Calculated properties

Task: estimate the PET-MAD-S 1.6+D3(BJ) (machine-learned potential) result for a two-dimensional structure of tetradymite Bi2Te2S (2 ML).
Answer: cleavage energy Ecl 0.34 J/m²

Task: estimate the PET-OMat-S+D3(BJ) (machine-learned potential) result for a two-dimensional structure of Sn3GeS4Se4 in P3m1 (1L nanosheet).
Answer: cleavage energy Ecl 0.33 J/m²

Task: estimate the PET-MAD-S 1.6+D3(BJ) (machine-learned potential) result for a two-dimensional structure of diantimony tritelluride in R-3m (1L nanosheet).
Answer: cleavage energy Ecl 0.36 J/m²

Q: What does rev-vdW-DF2 give for a two-dimensional structure of alpha-molybdic anhydride in Pnma (1L nanosheet)?
A: The cleavage energy Ecl is 0.28 J/m².

Q: What does PBE+D3(BJ) give for a two-dimensional structure of InSb3Te6 in Cm (1L nanosheet)?
A: The cleavage energy Ecl is 0.47 J/m².

Task: estimate the PET-MAD-S 1.6+D3(BJ) (machine-learned potential) result for a two-dimensional structure of Bi4S3Te3 in Cm (1L nanosheet).
Answer: cleavage energy Ecl 0.36 J/m²

Q: What does PET-OMAD-S+D3(BJ) (machine-learned potential) give for a two-dimensional structure of indium(II) sulfide in P6_3/mmc (3 ML)?
A: The cleavage energy Ecl is 0.48 J/m².

Task: estimate the PET-OMat-S+D3(BJ) (machine-learned potential) result for a sheet of tetradymite-type Sb2SeTe2 in R-3m (2 layers).
Answer: cleavage energy Ecl 0.40 J/m²